We ran r2SCAN on C_i^0 in PtAg15 (P-6m2, #187) (Pt-rich environment, 32 atoms per supercell) (remark: doubtful: it includes the strain energy of another functional's geometry) and found that its E_f is 3.53 eV.
We ran r2SCAN on Nb_Pd (next to 9 Pd and 5 Ti) in Ti3Pd5 (P4/mmm, #123) (1-in-20 replacement) and found that its N(E) within ~0.4 eV of EF is 0.784 states/eV per atom.
When V_Ni^0 in Ti2Ir9Ni (P4/mmm, #123) (48-atom simulation cell, with respect to the elemental phases) is calculated with TM (remark: doubtful: it includes the strain energy of another functional's geometry), the E_f is 2.24 eV.
When Ti3VC3N (Cm) is calculated with HSE06, the calculated band gap Eg is 0.00 eV.
We ran r²SCAN+D3(BJ) on Nb_Ta in TaSnS4 (P21/m, #11) (1-in-4 replacement) and found that its N(E) within ~0.4 eV of EF is 0.248 states/eV per atom.
We ran LDA on the (010) surface of Ba2SnGe (Amm2) (5.2 Å film) and found that its surface energy per unit area is 0.79 J/m2.
We ran PET-OMat-S (machine-learned potential) on V_Ga^0 in GaAl2As3 (Cmc21, #36) (72-atom simulation cell, with respect to the elemental phases) and found that its E_f is 3.14 eV.
We ran r2SCAN on Y substituting for Mg in wurtzite MgTe (P63mc) (1 in 24) (remark: doubtful: the moment doesn't fit the electron count, so bands are partly filled on this k-mesh) and found that its net μ_spin per cell is 0.875 μB and its maximum spin magnetic moment on a single atom is 0.377 μB.
When a neutral Ir vacancy (site 2 of 3) in MoIr2Co (Amm2) (32-atom cell) is calculated with r2SCAN, the N(E) within ~0.4 eV of EF is 0.630 states/eV per atom, the spin polarization near EF is 7.90 % and the maximum spin magnetic moment on a single atom is 1.597 μB.
We ran r²SCAN+rVV10 on FeCo3B4 (Pm, #6) (remark: doubtful: it includes the strain energy of another functional's geometry) and found that its formation energy per atom is -0.28 eV per atom.
When V_Sr^0 in BaSrSi (F-43m, #216) (24-atom host supercell) is calculated with r²SCAN+D4, the net μ_spin per cell is 2 μB and the maximum spin magnetic moment on a single atom is 0.275 μB.
When V_Bi^0 in ScBi2S4Br (C2/m, #12) (48-atom host supercell) is calculated with OFR2 (remark: doubtful: differences from other cells or methods may come from unequal k-meshes, smearings or other settings), the maximum spin magnetic moment on a single atom is 0.237 μB.